Simulation summary

[DFT-r2SCAN] Ti-doped Σ9 (114)[1-10] symmetric tilt grain boundary of fcc Ir, replacing Ir at the most compressed boundary site, coverage of one solute atom per 1.25 nm² (remark: this method missed its lab check): solute binding energy relative to a substitutional site in bulk Ir, negative if bound = 0.25 eV
[DFT-PBEsol] Ti at the Ir/TaN coincidence phase boundary, (111) plane of Ir against the Ta-terminated (0001) plane of WC-type TaN, one impurity atom per 1.02 nm², near-coincidence match of 16:13 surface cells, in-plane rotation 13.9°, misfit accommodated by straining TaN 2.7% and 2.7% (remark: not checked against measurements; an idealized interface, with no sites tried inside the TaN): minimum segregation energy over all sites, relative to a substitutional site in bulk Ir (negative if bound) = 0.11 eV
[DFT-r2SCAN] Mn at the coincidence-lattice interface between Ir(111) and Si-terminated 3C-SiC(111), substitution at the most open Ir site, coverage one solute per 0.77 nm², 4 and 3 surface cells matched, relative rotation 30°, SiC strained 1.9% and 1.9% (remark: not checked against measurements; an idealized interface, with no sites tried inside the SiC): solute binding energy relative to a substitutional site in bulk Ir, negative if bound = -0.39 eV